At the DFT-r2SCAN level, Zn2STe (#160) ((10-10) in-plane biaxial strain of +3%, no out-of-plane cell relaxation) shows a ΔE vs. the undeformed cell of 17.82 meV/atom and a half-trace of the in-plane stress tensor (compression negative) of 3.817 GPa.

According to CHGNet 0.3.0 (machine-learned potential), rock-salt AlN (sheared by +3.6% between the [110] and [001] axes) has a ΔE vs. the undeformed cell of 6.975 meV/atom and a shearing stress (τ) of 7.348 GPa.

At the DFT-PBEsol level, Cs2H2FCl3 (#42) (under uniaxial strain of +2.4% in the [100] direction) shows a ΔE vs. the undeformed cell of 0.701 meV/atom and a uniaxial stress (tension positive) of 0.347 GPa.

At the rigid-ion Morse (force field) level, MgAl2O4 spinel (#227) (under uniaxial strain of +0.8% in the [110] direction) shows a ΔE vs. the undeformed cell of 0.405 meV/atom and a uniaxial stress (tension positive) of 1.720 GPa.

At the DFT-PBEsol level, CsAuCdSe2 (cesium gold cadmium selenide) (#67) (under biaxial strain of +1.5% in the (001) plane) shows a ΔE vs. the undeformed cell of 0.951 meV/atom and a half-trace of the in-plane stress tensor (compression negative) of 0.329 GPa.

At the AM05 level, rutile GeO2 (sheared by +1.8% between the [001] and [100] axes) shows a ΔE vs. the undeformed cell of 1.322 meV/atom and a shearing stress (τ) of 2.407 GPa.

According to DFT-PBEsol, scheelite ZrGeO4 (under biaxial strain of +1.6% in the (100) plane) has a ΔE vs. the undeformed cell of 5.889 meV/atom and a half-trace of the in-plane stress tensor (compression negative) of 5.526 GPa.

At the rVV10 level, Ag2ZrCl6 (silver zirconium chloride) (#148) ((0001) in-plane biaxial strain of +2%, no out-of-plane cell relaxation) shows a ΔE vs. the undeformed cell of 3.033 meV/atom and a half-trace of the in-plane stress tensor (compression negative) of 0.900 GPa.